Heusler HfNi$_{2}$Al (space group Fm$\bar{3}$m, No. 225), (110) surface, 6.4 Å thick layer by HSE12s+SOC => E$_{vac}$ − E$_{F}$ 3.92 eV